r2SCAN+rVV10 predicts that HfO2:(La,F) in the polar Pca2₁ phase, 3.12% cation-site La and 1.56% anion-site F (stress-free, one Hf31LaO63F SQS, homogeneous ferroelectric reversal along the tetragonal-mediated path) (remark: not checked against measurements; the tetragonal structure is distorted) has a switching barrier of 85.9 meV per formula unit, an energy of the reversed state relative to the start, with the dopants left in place of 8.5 meV per formula unit and a spontaneous polarization (half the charge switched along c) of 52.3 μC/cm².

LAK predicts that silver orthoborate (R32) (after r2SCAN structural relaxation) (remark: its Fermi surface is small, so slight doping could change this greatly; the lattice has imaginary phonons at 295 K in one or more functionals) has a ballistic conductance per area (across the (0001) plane) of 0.0450 ×10¹⁵ S/m², a ballistic conductance per area (across the (10-10) plane) of 0.0433 ×10¹⁵ S/m², a ballistic conductance per area (across the (11-20) plane) of 0.0436 ×10¹⁵ S/m² and a ballistic conductance per area (across the (10-11) plane) of 0.0452 ×10¹⁵ S/m².

ωB97M-V/C-PCM//B3LYP-D4 predicts that the process NH3 + SiH(OSiH3)3 → Si(NH2)(OSiH3)3 + H2 in the aqueous phase (non-ionized species at 1 mol·L⁻¹ in pure water, solvent not modeled explicitly) (remark: checked against only a few measurements) has a Gibbs energy of reaction at 25 °C of -42.7 kJ/mol.

optB88-vdW on rev-vdW-DF2 geometries predicts that an ordered monolayer of the sulfonic acid C12H26O3S (R-SO3H → RSO3* + ½ H2, R = dodecyl) on pristine (0001) facet of Ru (4.54 molecules/nm², 2 per cell) (remark: not checked against measurements) has a reaction energy per molecule (from the uncoated surface and the gas, negative if favourable) of -3.23 eV.

ωB97M-V//ωB97X-D3(BJ) predicts that gaseous pyrrole has a vertical ionization energy of 8.29 eV and an adiabatic ionization energy of 8.08 eV.

HSE06-D3(BJ)//r2SCAN+rVV10 gives H2 adsorbed on a full inhibitor layer of (diethylamino)trimethylsilane (bound by SiMe3(NEt2) + H* → SiC3H9* + C4H11N; 2.8 per nm²) on amorphous SiO2 with 4.1 OH/nm² (1.45 nm² supercell) (remark: r2SCAN+rVV10 missed its lab check on layers' densities and losses; one patch of a glass that a learned potential made; the slab has a lower form) a molecular adsorption energy (negative if bound) of -0.05 eV.

PBEsol ΔSCF on r2SCAN geometries predicts that an O atom (bonded to 4 Hf at 2.09 to 2.24 Å; 4.1 Å into the monoclinic HfO2(001) from the electrode's outer plane) in a stack of monoclinic HfO2(001) between TiN(111) electrodes (remark: atoms' shifts narrowly missed their lab check; one small model of the interface; the oxide's binding energies are probably too high) has a core-level O 1s binding energy (from the Fermi level, calibrated to one measured line) of 531.90 eV.

r2SCAN-D4/SMD//B3LYP-D4 gives the process H2O + SiF3(SiH2OH) → SiHF3 + SiH2(OH)2 in the aqueous phase (non-ionized species at 1 mol·L⁻¹ in pure water, solvent not modeled explicitly) (remark: checked against only a few measurements) a Gibbs energy of reaction at 25 °C of -123.7 kJ/mol.